Calculated properties

transition state for nitrogen diffusion into stepped iridium(211), Γ_N = 9.6 nm⁻² (7 atoms per cell), only the most weakly bound adatom displaced, between the most stable site 0–2.15 Å deep and the most stable site 2.15–4.3 Å deep | rev-vdW-DF2 | vibrational frequency of N in the fixed host (lower of two modes across the path) 543 cm⁻¹ | vibrational frequency of N in the fixed host (higher of two modes across the path) 775 cm⁻¹
interstitial N in the subsurface of Al-terminated θ-CuAl2(001), least strongly bound atom of the N adlayer (9.6 nm⁻², 7 per cell), lowest-energy site at a depth of 2.15 to 5 Å, other adatoms remaining on the surface | rev-vdW-DF2 (remark: the layer reconstructs the surface, and other reconstructions may be lower; a whole plane shifted sideways, so it may depend on the slab's size; metastable, as a structure with another adatom moved lies lower) | vibrational frequency of N in the fixed host (lowest of three modes) 489 cm⁻¹ | vibrational frequency of N in the fixed host (middle of three modes) 572 cm⁻¹ | vibrational frequency of N in the fixed host (highest of three modes) 586 cm⁻¹
an extra N atom in amorphous Ru72B28, in one cell, at the highest saddle of the easiest endless path, with nearby atoms Ru 1.90, Ru 1.92, Ru 2.00, Ru 2.03, B 2.05 Å away | DFT (r2SCAN) (remark: a learned potential made the glass; no mode is imaginary here, as the unstable one also moves the host) | vibrational frequency of N in the fixed host (lowest of three modes) 167 cm⁻¹ | vibrational frequency of N in the fixed host (middle of three modes) 536 cm⁻¹ | vibrational frequency of N in the fixed host (highest of three modes) 742 cm⁻¹